Computed values

Compound & System & Theory & Remark & Result \\
\hline
amorphous HfO2 with 6.7 OH/nm² & reaction O-H* + BuCN → O-(BuCN·H)* (BuCN = pentanenitrile), 1.19 nm² supercell, gas pressure 10 Pa & transition-state theory on optB88-vdW//r2SCAN+rVV10 & r2SCAN+rVV10 missed its lab check on sticking probabilities; one patch of a glass that a learned potential made & Arrhenius activation energy of the reaction from the adsorbed state (250 °C) 1.34 eV; log10 of the rate constant of the reaction from the adsorbed state in s⁻¹ (250 °C) -2.4; log10 of the reverse rate constant in s⁻¹ (250 °C) 0.4; log10 of the forward rate per site in s⁻¹, ignoring the reverse reaction (250 °C) -5.3 \\
pristine Ru(0001) & reaction Ru(tmm)(CO)3 → C7H5O3Ru* + H* (by C-H scission; Ru(tmm)(CO)3 = tricarbonyl(trimethylenemethane)ruthenium) at a full inhibitor layer of CF3COOH (bound by CF3COOH → C2O2F3* + ½ H2; 6.3 per nm²), less one molecule per cell,, 1.57 nm² supercell, gas pressure 10 Pa & transition-state theory on rev-vdW-DF2//r2SCAN+rVV10 & not checked against measurements; from a constrained structure, not a true saddle; the inhibitors move aside, over an unknown barrier; the top may be a constrained point on the way into the layer; with estimated vibrations & Arrhenius activation energy of the reaction from the adsorbed state (250 °C) 2.54 eV; log10 of the rate constant of the reaction from the adsorbed state in s⁻¹ (250 °C) -12.5; log10 of the reverse rate constant in s⁻¹ (250 °C) -4.1; log10 of the reaction probability per collision (250 °C) -28.6 \\
amorphous SiO2 with 4.1 OH/nm² & reaction O-H* + Hf(MeCp)2Me(OMe) → O-Hf(MeCp)2(OMe)* + CH4 (Hf(MeCp)2Me(OMe) = methoxo(methyl)bis(methylcyclopentadienyl)hafnium) at a full inhibitor layer of acetic acid (bound by AcOH + OH* → C2H3O2* + H2O; 3.4 per nm²), less one molecule per cell,, 1.45 nm² supercell, gas pressure 10 Pa & transition-state theory on optB88-vdW//r2SCAN+rVV10 & not checked against measurements; one patch of a glass that a learned potential made; the slab has a lower form; with estimated vibrations & Arrhenius activation energy of the reaction from the adsorbed state (250 °C) 0.94 eV; log10 of the rate constant of the reaction from the adsorbed state in s⁻¹ (250 °C) 3.9; log10 of the reverse rate constant in s⁻¹ (250 °C) -7.3; log10 of the rate constant of desorption of the gaseous product in s⁻¹ (250 °C) 12.9; log10 of the reaction probability per collision (250 °C) -3.1 \\
amorphous Ta2O5 with 4.7 OH/nm² & reaction O-H* + HfCp2Cl2 → O-Hf(C5H5)2Cl* + HCl (HfCp2Cl2 = dichlorobis(cyclopentadienyl)hafnium), 1.27 nm² supercell, gas pressure 10 Pa & transition-state theory on HSE06-D3(BJ)//r2SCAN+rVV10 & r2SCAN+rVV10 missed its lab check on sticking probabilities; one patch of a glass that a learned potential made; the slab has a lower form; with estimated vibrations & Arrhenius activation energy of the reaction from the adsorbed state (250 °C) 0.73 eV; log10 of the rate constant of the reaction from the adsorbed state in s⁻¹ (250 °C) 4.4; log10 of the reverse rate constant in s⁻¹ (250 °C) 10.6; log10 of the reaction probability per collision (250 °C) 0.0 \\
a-Si3N4 surface bearing 4.3 NH2 groups and 4.3 NH groups per nm² & reaction [C5H9O2]* + MoCl5 → Cl* + [C5H9O2]MoCl4 at a full inhibitor layer of pivalic acid (bound by tBuCOOH + NH2* → C5H9O2* + NH3; 3.4 per nm²), 1.16 nm² supercell, gas pressure 10 Pa & transition-state theory on r2SCAN+rVV10 & not checked against measurements; from a constrained structure, not a true saddle; its edge-sharing tetrahedra may be unusually reactive; one patch of a glass that a learned potential made; the slab has a lower form; with estimated vibrations & Arrhenius activation energy of the reaction from the adsorbed state (400 °C) 5.54 eV; log10 of the prefactor of the reaction from the adsorbed state in s⁻¹ (400 °C) 10.7; log10 of the rate constant of the reaction from the adsorbed state in s⁻¹ (400 °C) -30.8; log10 of the reaction probability per collision (400 °C) -44.5 \\
bare W(110) & reaction [C2H3O2]* + HfCp2Cl2 → Cl* + [C2H3O2]Hf(C5H5)2Cl* (HfCp2Cl2 = dichlorobis(cyclopentadienyl)hafnium) at a full inhibitor layer of acetic acid (bound by AcOH → C2H3O2* + ½ H2; 7.4 per nm²), less one molecule per cell,, 1.48 nm² cell, gas at 10 Pa & transition-state theory on r2SCAN+rVV10 & not checked against measurements; a structure isn't fully relaxed; an upper limit; from a constrained structure, not a true saddle; the true top may be higher; with estimated vibrations & Arrhenius activation energy of the reaction from the adsorbed state (250 °C) 2.04 eV; log10 of the prefactor of the reaction from the adsorbed state in s⁻¹ (250 °C) 12.0; log10 of the rate constant of the reaction from the adsorbed state in s⁻¹ (250 °C) -7.7; log10 of the reaction probability per collision (250 °C) -22.2 \\
pristine Mo(110) & reaction [C8H17S]* + Mo(CO)6 → [C8H17S]Mo(CO)5* + CO at a full inhibitor layer of 1-octanethiol (bound by OctSH → C8H17S* + ½ H2; 5.9 per nm²), less one molecule per cell,, 1.54 nm² supercell, gas pressure 10 Pa & transition-state theory on optB88-vdW//r2SCAN+rVV10 & not checked against measurements; a structure isn't fully relaxed; from a constrained structure, not a true saddle; the reference layer relaxed to a lower form; with estimated vibrations & Arrhenius activation energy of the reaction from the adsorbed state (250 °C) 3.16 eV; log10 of the rate constant of the reaction from the adsorbed state in s⁻¹ (250 °C) -21.5; log10 of the reaction probability per collision (250 °C) -34.4 \\
bare TiN(100) & reaction RuO4 → RuO3* + O* at a full inhibitor layer of ethanethiol (bound by EtSH → C2H5S* + ½ H2; 5.0 per nm²), less one molecule per cell,, 1.78 nm² cell, gas at 10 Pa & transition-state theory on r2SCAN+rVV10 & not checked against measurements; its electronic state is in doubt; other bonds change too; the inhibitors move aside, over an unknown barrier; with estimated vibrations & Arrhenius activation energy of the reaction from the adsorbed state (250 °C) 1.18 eV; log10 of the prefactor of the reaction from the adsorbed state in s⁻¹ (250 °C) 13.2; log10 of the rate constant of the reaction from the adsorbed state in s⁻¹ (250 °C) 1.8; log10 of the reverse rate constant in s⁻¹ (250 °C) 9.9; log10 of the forward rate per site in s⁻¹, ignoring the reverse reaction (250 °C) 1.8 \\
amorphous Al2O3 with 7.2 OH per nm² & reaction O-H* + MoCl5 → O-MoCl4* + HCl at a full inhibitor layer of trichloro(propyl)silane (bound by Si(nPr)Cl3 + H* → SiC3H7Cl2* + HCl; 2.7 per nm²), less one molecule per cell,, 1.11 nm² cell, gas at 10 Pa & transition-state theory on HSE06-D3(BJ)//r2SCAN+rVV10 & not checked against measurements; one patch of a glass that a learned potential made; the slab has a lower form; with estimated vibrations & Arrhenius activation energy of the reaction from the adsorbed state (400 °C) 1.10 eV; log10 of the rate constant of the reaction from the adsorbed state in s⁻¹ (400 °C) 4.9; log10 of the reverse rate constant in s⁻¹ (400 °C) 8.4; log10 of the reaction probability per collision (400 °C) -1.9 \\
Cu2O(100) with 5.6 bridging OH/nm² (model of native copper oxide) & reaction pyridine → C5H4N* + H* (by C-H scission), 1.43 nm² supercell, gas pressure 10 Pa & transition-state theory on HSE06-D3(BJ)//r2SCAN+rVV10 & r2SCAN+rVV10 missed its lab check on sticking probabilities & Arrhenius activation energy of the reaction from the adsorbed state (250 °C) 1.59 eV; log10 of the rate constant of the reaction from the adsorbed state in s⁻¹ (250 °C) -2.6; log10 of the reverse rate constant in s⁻¹ (250 °C) 1.3; log10 of the forward rate per site in s⁻¹, ignoring the reverse reaction (250 °C) -7.8 \\
pristine Cu(111) & reaction OctSH → C8H17S* + H* (by S-H scission; OctSH = 1-octanethiol), 1.48 nm² supercell, gas pressure 10 Pa & transition-state theory on r2SCAN+rVV10 & this method missed its lab check on sticking probabilities & Arrhenius activation energy of the reaction from the adsorbed state (250 °C) 0.39 eV; log10 of the prefactor of the reaction from the adsorbed state in s⁻¹ (250 °C) 13.4; log10 of the rate constant of the reaction from the adsorbed state in s⁻¹ (250 °C) 9.7; log10 of the reverse rate constant in s⁻¹ (250 °C) 2.4; log10 of the reaction probability per collision (250 °C) 0.0 \\
Si0.5Ge0.5(100)-(2×1):H (1 H per dimer atom) & reaction BuSH → SBu* + H* (by S-H scission, opening one of the surface's Si-Ge bonds; BuSH = butanethiol), 1.22 nm² supercell, gas pressure 10 Pa & transition-state theory on optB88-vdW//r2SCAN+rVV10 & r2SCAN+rVV10 missed its lab check on sticking probabilities; a higher saddle may lie on the way; one random arrangement of the alloy; the saddle covers only part of the step & Arrhenius activation energy of the reaction from the adsorbed state (250 °C) 1.02 eV; log10 of the rate constant of the reaction from the adsorbed state in s⁻¹ (250 °C) 1.6; log10 of the reverse rate constant in s⁻¹ (250 °C) -0.6; log10 of the forward rate per site in s⁻¹, ignoring the reverse reaction (250 °C) -6.7 \\